DFT results

- Zn(C<sub>2</sub>H<sub>5</sub>)* → Zn* + C<sub>2</sub>H<sub>5</sub>* on W(110): harmonic transition-state theory on r2SCAN+rVV10//rev-vdW-DF2 (remark: the same calculation in rev-vdW-DF2 missed its lab check on barriers) log10 k<sub>fwd</sub> (s⁻¹) at 200 °C 10.6, log10 k<sub>fwd</sub> (s⁻¹) at 300 °C 10.8, log10 k<sub>fwd</sub> (s⁻¹) at 400 °C 10.9, 300 °C reverse rate constant per site at unit coverages, log10(k/s⁻¹) 4.5
- (-111)-oriented monoclinic ZrO<sub>2</sub> after surface hydroxylation (4.5 × 10¹⁴ OH/cm² in bridging sites), surface Zr atom (bonded to 6 O; 1.4 Å below the adsorbate-free surface's top heavy atom) beside the adsorbed product of the step O-H* + O-Hf(C5H5)(NMe2)2* → (O)2Hf(C5H5)(NMe2)* + HNMe2 (earlier: HfCp(NMe2)3 binds at O-H and loses NMe2 as HNMe2), adsorbed at an areal density of 0.75/nm²: r2SCAN ΔSCF on r2SCAN+rVV10 geometries (remark: its lab check passed, but had no case like this; its calibration, in a metal, may not carry over; the product may have lower forms; less sure for a transition metal in a compound) BE(Zr 3d5/2) relative to E<sub>vac</sub> of the surface prior to adsorption (single-line experimental calibration) 186.41 eV